DFT-r2SCAN run on monoclinic HfO2 (space group P21/c), F on O's site next to Zr on Hf's site, in its lowest form at each charge (remark: its two charges lie on unlike sites or axes; one charge would lose its carrier to a band; not checked against measurements) finished: transition level above valence band (0/-1) = 4.74 eV, pressure coefficient of the transition level's height above the valence band (0/-1) = 15 meV/GPa, pressure coefficient of the transition level's depth below the conduction band (0/-1) = -9 meV/GPa
PBEsol at r²SCAN's lattice run on C (space group Fd-3m), Ge on C's site next to interstitial C, charge +1, C1 but nearly Cs symmetry finished: bond length C-C (the shortest at the defect) = 1.303 Å
HSE06 on r²SCAN geometries run on amorphous indium gallium zinc oxide with an atomic ratio of In:Ga:Zn = 10:1:1, O atom (bonded to 2 In and 1 Zn; 3.81 Å from the defect) at an O vacancy with one H 2.5 Å away (charge -1; as H on metal; the missing O was bonded to 2 In and 1 Ga; the metals nearest to the vacant site are In at 1.4 Å, Ga at 1.6 Å, In at 2.2 Å, In at 3.2 Å and In at 3.5 Å) (remark: such values missed their lab check; a learned potential made the glass; metals trap two of the electrons, and in HSE06 such forms are almost never as stable as charge +1) finished: quadrupole coupling C_Q of ¹⁷O = 3.75 MHz
RPBE//r²SCAN+rVV10 run on AlN(10-10), with one NH2 on each top Al and one H on each top N, reaction N-H* + N-Ti(NH2)3* → (N)2Ti(NH2)2* + NH3 (condensation; following N-H* + TiCl4 → N-TiCl3* + HCl and then N-TiCl3* + NH3 → N-TiCl2(NH2)* + HCl and then N-TiCl2(NH2)* + NH3 → N-TiCl(NH2)2* + HCl and then N-TiCl(NH2)2* + NH3 → N-Ti(NH2)3* + HCl; the grafted Ti is bonded to one NH and one NH2 of the surface), 0.93 nm² cell (remark: not checked against measurements) finished: activation barrier = 0.72 eV, reverse barrier (from the adsorbed products) = 0.59 eV
LC-ωPBE-D3(BJ)/SMD//B3LYP-D4 run on Ge(OH)F2-GeH3 + HF reaction in water (Ge-Ge cleavage, Ge cluster model), 3 further explicit waters, etchant at 1 mol/L, associative path (remark: this method missed its lab check; the change with temperature is unreliable; ωB97M-V's barriers for Ge and SiGe are far above those from measured etch rates) finished: log10 of the Eyring rate per bond in s⁻¹ (80 °C, 1 mol/L of etchant) = -18.6
HSE06 on r²SCAN geometries run on amorphous In-Ga-Zn oxide (In:Ga:Zn = 1:3:6), Zn atom (bonded to 4 O; 3.79 Å from the defect) at an O vacancy holding two H (charge +2; as one H on metal and a hydroxyl; the missing O was bonded to 1 Ga and 3 Zn; nearest metals Ga at 1.6 Å, Zn at 2.1 Å, Zn at 2.1 Å, Zn at 2.6 Å and In at 3.4 Å) (remark: such values missed their lab check; a learned potential made the glass) finished: quadrupole coupling C_Q of ⁶⁷Zn = 14.2 MHz
LAK on r²SCAN geometries run on amorphous gallium-zinc oxide (5:1 Ga:Zn), Ga atom (bonded to 4 O; 3.55 Å from the defect) at an O vacancy (charge +2; the missing O was bonded to 3 Ga; nearest metals Ga at 2.0 Å, Ga at 2.2 Å, Ga at 2.2 Å, Ga at 3.1 Å and Ga at 3.6 Å) (remark: such values missed their lab check; a learned potential made the glass) finished: quadrupole coupling C_Q of ⁷¹Ga = 21.4 MHz
HSE06 ΔSCF on r²SCAN+rVV10 geometries run on clean (10-10)-oriented GaN surface, surface Ga atom (bonded to 3 N, and to C of the adsorbate; 0.1 Å above the adsorbate-free surface's top heavy atom; one of 2 alike) beside intact adsorbed hexafluorobutadiene, coverage 1.01 per nm² (remark: its lab check passed, but had no case like this; its calibration, in a metal, may not carry over) finished: core-level Ga 2p3/2 binding energy (from the vacuum level of the adsorbate-free surface, calibrated to one measured line) = 1121.85 eV